{"formula": "YAG (Y3Al5O12)", "sg": "Ia-3d", "case": "W on Y's site", "xc": "r²SCAN with HSE06 band edges", "no-phonon line energy for electron trapping by the defect in charge state +2 [eV]": 3.20, "dFC (electron capture, initial charge state +2) [eV]": 1.20, "mean phonon energy of the q → q − 1 electron-capture transition with q = +2 [meV]": 69, "S (Huang–Rhys, lower bound) for e⁻ capture at q = +2": 17.5, "classical barrier for electron capture by multiphonon emission at a center of charge +2 [eV]": 0.83, "emission peak energy for radiative electron capture in charge state +2 [eV]": 1.99}
{"formula": "Zr3RhIr2Zn3", "sg": "P-62m", "xc": "DFT (r2SCAN)", "iridium electric field gradient (Vzz) [×10²¹ V/m²]": 26.0, "Ir-site field-gradient asymmetry parameter": 0.00, "Ir quadrupolar coupling constant CQ (absolute value) [MHz]": 514, "highest nuclear quadrupole resonance frequency of iridium [MHz]": 257}